Simulation summary

We ran rev-vdW-DF2//r²SCAN+rVV10 on H2 adsorbed on a full inhibitor layer of CF3COOH (bound by CF3COOH → C2O2F3* + ½ H2; 6.1 per nm²) on bare (111) face of copper (surface cell area 1.48 nm²) (remark: r2SCAN+rVV10 missed its lab check on layers' densities and losses) and found that its non-dissociative adsorption energy (negative if bound) is 0.11 eV. When a full inhibitor layer of FC6H4NH2 (bound by FC6H4NH2 + OH* → C6H5NF* + H2O) on OH-terminated amorphous HfO2 (6.7 OH nm⁻²) (surface cell area 1.19 nm², 3.3 molecules nm⁻²) is calculated with r²SCAN+rVV10 (remark: this method missed its lab check on layers' densities and losses; one patch of a glass that a learned potential made), the mean ΔE_rxn per molecule is 0.17 eV. We ran transition-state theory on optB88-vdW//r²SCAN+rVV10 on the reaction Y(MeCp)3 → C18H20Y* + H* (by C-H scission; Y(MeCp)3 = tris(methylcyclopentadienyl)yttrium) on bare W(110) (1.13 nm² cell, gas at 10 Pa) (remark: r2SCAN+rVV10 missed its lab check on sticking probabilities; crowded by its periodic images; the adsorbed molecule has a nearly broken bond) and found that its log10(net TOF / s⁻¹) at 150 °C, without competing reactions is 4.2, its log10(net TOF / s⁻¹) at 250 °C, without competing reactions is 4.1, its log10(net TOF / s⁻¹) at 350 °C, without competing reactions is 4.1 and its log10(net TOF / s⁻¹) at 450 °C, without competing reactions is 4.0. When the reaction Hf(MeCp)2Me(OMe) → C14H19HfO* + H* (by C-H scission; Hf(MeCp)2Me(OMe) = methoxo(methyl)bis(methylcyclopentadienyl)hafnium) on bare TiSi2 (C54) (001) (surface cell area 1.57 nm²) is calculated with optB88-vdW//r²SCAN+rVV10 (remark: r2SCAN+rVV10 missed its lab check on barriers; the saddle may be that of another motion; the slab has a lower form), the saddle-point energy relative to the isolated reactants is -1.57 eV and the largest on-path barrier, referenced to a local minimum along the path is 0.73 eV. When the reaction O-[C3H9Si]* + MoO2Cl2 → O-MoOCl2(O[C3H9Si])* at a full inhibitor layer of (dimethylamino)trimethylsilane (bound by SiMe3(NMe2) + H* → SiC3H9* + C2H7N; 3.3 per nm²), less one molecule per cell, on Si0.5Ge0.5(100), with OH on each dimer's Si and H on its Ge, on alternate sides of the row (1.22 nm² cell, gas at 10 Pa) is calculated with transition-state theory on optB88-vdW//r²SCAN+rVV10 (remark: not checked against measurements; one random arrangement of the alloy; the product can fall back, so it assumes a further step that takes 1 s; with estimated vibrations), the log10(net TOF / s⁻¹) at 250 °C, without competing reactions is -10.7, the log10(net TOF / s⁻¹) at 400 °C, without competing reactions is -11.5 and the log10(net TOF / s⁻¹) at 550 °C, without competing reactions is -12.1. We ran transition-state theory on r²SCAN+rVV10 on dimethylbis(methylcyclopentadienyl)hafnium adsorbed on OH-terminated disordered RuO2 layer on Ru(0001) at 3.8 OH/nm², modelling native ruthenium oxide (surface cell area 1.57 nm², p = 10 Pa) (remark: not checked against measurements; one patch of a glass that a learned potential made) and found that its base-10 logarithm of the equilibrium fractional coverage of the intact adsorbate at 250 °C, without reactions is -2.2. We ran transition-state theory on optB88-vdW//r²SCAN+rVV10 on the reaction N-[C6H12BO2]* + Ru(EtCp)2 → N-Ru(EtCp)* + [C6H12BO2]EtCp (Ru(EtCp)2 = bis(ethylcyclopentadienyl)ruthenium) at a full inhibitor layer of pinacolborane (bound by HBpin + H* → BC6H12O2* + H2; 1.7 per nm²), less one molecule per cell, on amorphous Si3N4 with surface densities of 4.3 NH2 and 4.3 NH per nm² (surface cell area 1.16 nm², p = 10 Pa) (remark: not checked against measurements; from a constrained structure, not a true saddle; its edge-sharing tetrahedra may be unusually reactive; one patch of a glass that a learned potential made; the final products' energy is unknown; the slab has a lower form; with estimated vibrations) and found that its log10(net TOF / s⁻¹) at 150 °C, without competing reactions is -58.5, its log10(net TOF / s⁻¹) at 250 °C, without competing reactions is -45.8 and its log10(net TOF / s⁻¹) at 350 °C, without competing reactions is -38.6. We ran rev-vdW-DF2//r²SCAN+rVV10 on the reaction [C6H6N]* + MoO2Cl2 → Cl* + [C6H6N]MoO2Cl at a full inhibitor layer of aniline (bound by aniline + OH* → C6H6N* + H2O; 3.6 per nm²), less one molecule per cell, on model of the native oxide film on cobalt, wurtzite CoO(0001) with bridging OH at a surface density of 5.7 nm⁻² (surface cell area 1.40 nm²) (remark: not checked against measurements; an unconfirmed saddle; this method nearly closes the oxide's gap) and found that its saddle-point energy relative to the isolated reactants is -1.42 eV and its energy barrier with respect to the adsorbed state is 0.58 eV. We ran transition-state theory on ωB97M-V//r²SCAN+rVV10 on the reaction Si-H* + RuCp2 → Si-Ru(C5H5)* + CpH (RuCp2 = bis(cyclopentadienyl)ruthenium) on α-cristobalite SiO2(101) with 4.9 Si-H per nm² (1.63 nm² cell, gas at 10 Pa) (remark: r2SCAN+rVV10 missed its lab check on sticking probabilities) and found that its log10(net TOF / s⁻¹) at 150 °C, without competing reactions is -25.3, its log10(net TOF / s⁻¹) at 250 °C, without competing reactions is -20.3, its log10(net TOF / s⁻¹) at 350 °C, without competing reactions is -16.8 and its log10(net TOF / s⁻¹) at 450 °C, without competing reactions is -14.3. We ran transition-state theory on r²SCAN+rVV10 on H2O adsorbed on a full inhibitor layer of methanethiol (bound by MeSH → CH3S* + ½ H2; 6.3 per nm²) on bare (0001) face of ruthenium (surface cell area 1.57 nm²) (remark: this method missed its lab check on layers' densities and losses) and found that its Arrhenius Ea for molecular desorption at 250 °C is 0.53 eV, its log10 of the frequency factor for molecular desorption in s⁻¹ at 250 °C is 15.3, its log10(k_des/s⁻¹) for molecular desorption at 150 °C is 8.9, its log10(k_des/s⁻¹) for molecular desorption at 250 °C is 10.2, its log10(k_des/s⁻¹) for molecular desorption at 350 °C is 11.0 and its log10(k_des/s⁻¹) for molecular desorption at 450 °C is 11.5. We ran optB88-vdW//r²SCAN+rVV10 on H2 adsorbed on amorphous MoO3 with 4.1 OH per nm² (a model of molybdenum's native oxide), carrying the product of O-H* + Mo(NMe2)4 → O-Mo(NMe2)3* + HNMe2 (surface cell area 1.46 nm²) (remark: not checked against measurements; includes a rearrangement of the surface; its electronic state is in doubt; one patch of a glass that a learned potential made; the precursor's own reaction is doubtful) and found that its non-dissociative adsorption energy (negative if bound) is -0.16 eV. When the reaction W(CO)6 → W(CO)5* + CO* at a full inhibitor layer of aniline (bound by aniline → C6H6N* + ½ H2; 4.5 per nm²) on bare (100) face of TiN (surface cell area 1.78 nm², p = 10 Pa) is calculated with transition-state theory on optB88-vdW//r²SCAN+rVV10 (remark: not checked against measurements; an unconfirmed saddle; its electronic state is in doubt; with estimated vibrations), the Arrhenius Ea of the reaction from the adsorbed state at 250 °C is 2.22 eV, the log10 of the first-order rate constant for reaction of the adsorbed species, in s⁻¹, at 250 °C is -10.6 and the log10 of the site-normalized forward reaction rate in s⁻¹ at 250 °C, treating the reaction as irreversible is -20.0. When the reaction N-H* + MoO2Cl2 → N-MoOCl2(OH)* at a full inhibitor layer of butanethiol (bound by BuSH + NH2* → C4H9S* + NH3; 3.4 per nm²), less one molecule per cell, on Si(100)-(2×1), with one NH2 and one H on each dimer, and every NH2 on the same side of the row (1.18 nm² cell, gas at 10 Pa) is calculated with transition-state theory on r²SCAN+rVV10 (remark: not checked against measurements; the product can fall back, so it assumes a further step that takes 1 s; with estimated vibrations), the log10(net TOF / s⁻¹) at 250 °C, without competing reactions is -10.1, the log10(net TOF / s⁻¹) at 400 °C, without competing reactions is -11.0 and the log10(net TOF / s⁻¹) at 550 °C, without competing reactions is -11.6. We ran r²SCAN+rVV10 on the reaction Ru(EtCp)* + H2 → RuH* + EtCpH on amorphous WO3 with 4.1 OH per nm² (a model of tungsten's native oxide), carrying the product of O-H* + Ru(EtCp)(dmpd) → O-Ru(EtCp)* + Hdmpd (surface cell area 1.46 nm²) (remark: not checked against measurements; one patch of a glass that a learned potential made; the precursor's own reaction is doubtful) and found that its E(adsorbed products) − E(separated reactants) is -0.01 eV and its net reaction energy with reactants and products at infinite separation and the surface annealed is 2.70 eV. We ran transition-state theory on HSE06-D3(BJ)//r²SCAN+rVV10 on the reaction N-H* + Ru(PhEt)(Et-chd) → N-Ru(PhEt)(Et-chd·H)* (Ru(PhEt)(Et-chd) = (1-ethyl-1,4-cyclohexadiene)(ethylbenzene)ruthenium) on a-Si2N2O with mixed termination (1.7 NH2 + 3.4 OH + 3.4 NH per nm²) (surface cell area 1.18 nm², p = 10 Pa) (remark: r2SCAN+rVV10 missed its lab check on sticking probabilities; a lower path may exist; its edge-sharing tetrahedra may be unusually reactive; one patch of a glass that a learned potential made; the product can fall back, so it assumes a further step that takes 1 s; the slab has a lower form; with estimated vibrations) and found that its log10(net TOF / s⁻¹) at 150 °C, without competing reactions is -21.8, its log10(net TOF / s⁻¹) at 250 °C, without competing reactions is -20.7, its log10(net TOF / s⁻¹) at 350 °C, without competing reactions is -20.0 and its log10(net TOF / s⁻¹) at 450 °C, without competing reactions is -19.5. We ran r²SCAN+rVV10 on MoF6 adsorbed on θ-TaN(0001), with a full layer of NH in the places of the next N (0.89 nm² cell) (remark: not checked against measurements; includes a rearrangement of the surface) and found that its non-dissociative adsorption energy (negative if bound) is -1.89 eV. When the reaction aniline → C6H6N* + H* (by C-H scission) on clean CoSi2(111) terminated by a Si-Co-Si trilayer (surface cell area 1.10 nm²) is calculated with r²SCAN+rVV10, the C–H separation at the saddle point for the bond that breaks is 1.54 Å, the lower limit on the imaginary-mode wavenumber at the TS is 450 cm-1 and the zero-point energy difference between the transition state and the separated reactants is -0.08 eV. When H2 adsorbed on non-crystalline Ta2O5 with 4.7 OH nm⁻², on which O-H* + MoOCl4 → O-MoOCl3* + HCl has taken place (surface cell area 1.27 nm², p = 10 Pa) is calculated with transition-state theory on rev-vdW-DF2//r²SCAN+rVV10 (remark: not checked against measurements; one patch of a glass that a learned potential made; the precursor's own reaction is doubtful; the slab has a lower form), the base-10 logarithm of the equilibrium fractional coverage of the intact adsorbate at 250 °C, without reactions is -7.8. We ran transition-state theory on optB88-vdW//r²SCAN+rVV10 on bis(ethylcyclopentadienyl)ruthenium adsorbed on a full inhibitor layer of aniline (bound by aniline → aniline*; 1.3 per nm²) on bare Ir(111) (1.59 nm² cell) (remark: not checked against measurements; with estimated vibrations) and found that its Arrhenius Ea for molecular desorption at 250 °C is 1.27 eV, its log10(k_des/s⁻¹) for molecular desorption at 150 °C is 3.1, its log10(k_des/s⁻¹) for molecular desorption at 250 °C is 6.0 and its log10(k_des/s⁻¹) for molecular desorption at 350 °C is 7.9. We ran transition-state theory on rev-vdW-DF2//r²SCAN+rVV10 on Mo(CO)6 adsorbed on a full inhibitor layer of octylphosphonic acid (bound by OctPO3H2 → OctPO3H2*; 4.5 per nm²) on OH-terminated amorphous Al2O3 (7.2 OH nm⁻²) (surface cell area 1.11 nm²) (remark: not checked against measurements; one patch of a glass that a learned potential made; the reference layer relaxed to a lower form; the slab has a lower form; with estimated vibrations) and found that its log10(k_des/s⁻¹) for molecular desorption at 150 °C is 12.6. We ran rev-vdW-DF2//r²SCAN+rVV10 on tricarbonyl(trimethylenemethane)ruthenium adsorbed on hydroxylated hexagonal La2O3(0001), with 10.0 OH per nm² (1.20 nm² cell) (remark: not checked against measurements; includes a rearrangement of the surface; the slab has a lower form; the surface has many forms, and lower ones may exist) and found that its non-dissociative adsorption energy (negative if bound) is -0.59 eV. When the reaction [C4H9S]* + MoCl5 → Cl* + [C4H9S]MoCl4 at a full inhibitor layer of butanethiol (bound by BuSH → C4H9S* + ½ H2; 5.0 per nm²) on Mo(110)-(2×1)-O (0.5 ML, threefold hollow sites) (surface cell area 1.82 nm²) is calculated with r²SCAN+rVV10 (remark: not checked against measurements; an unconfirmed saddle), the saddle-point energy relative to the isolated reactants is -0.35 eV. We ran rev-vdW-DF2//r²SCAN+rVV10 on MoCl5 adsorbed on a full inhibitor layer of butanethiol (bound by BuSH → C4H9S* + ½ H2; 5.4 per nm²) on bare (111) face of platinum (surface cell area 1.67 nm²) (remark: not checked against measurements; the adsorbed precursor is ionized, so this holds only at about one per cell) and found that its non-dissociative adsorption energy (negative if bound) is -1.12 eV. We ran transition-state theory on rev-vdW-DF2//r²SCAN+rVV10 on bis(ethylcyclopentadienyl)ruthenium adsorbed on Ge(100)-(2×1):H with one H per dimer atom (surface cell area 1.28 nm², p = 10 Pa) (remark: not checked against measurements) and found that its base-10 logarithm of the equilibrium fractional coverage of the intact adsorbate at 250 °C, without reactions is -8.2.